GGA-PBEsol predicts that As on the S site (5-fold site) in Ba2SiO2S2 (P2_1/m) (on 1 of 8 sublattice sites) has a substitution energy E_sub of 3.15 eV.
MS-PBEl gives In on the Ag site in Ru2NiAg (Cmmm) (on 1 of 9 sublattice sites) (remark: doubtful: it includes the strain energy of another functional's geometry) a substitution energy E_sub of -0.62 eV.
r2SCAN meta-GGA gives Fe on the vanadium site in Ba2VS4 (I4/mmm) (on 1 of 5 sublattice sites) a substitution energy E_sub of 2.04 eV.
GGA-PBEsol predicts that Re substituting for Mo in MoNi2Si3 (R3m) (1 in 4) has a substitution energy E_sub of 0.65 eV.
r2SCAN+D3(BJ)-ATM+SOC gives Si substituting for In (site 3 of 4) in In7P6As (Imm2) (1 in 14) (remark: doubtful) a substitution energy E_sub of 1.41 eV.
r2SCAN+D3(BJ)-ATM predicts that Ge on the P site (next to 1 Ga and 3 In) in In5Ga2P2As5 (Cm) (on 1 of 6 sublattice sites) (remark: doubtful: it includes the strain energy of another functional's geometry) has a substitution energy E_sub of 1.66 eV.
r2SCAN meta-GGA gives Na on the Ge site in half-Heusler TiPtGe (F-43m) (on 1 of 8 sublattice sites) a substitution energy E_sub of 3.80 eV.
GGA-PBEsol predicts that Pd substituting for Ir in LaCuIrGe2 (I-4m2) (1 in 5) has a substitution energy E_sub of -0.63 eV.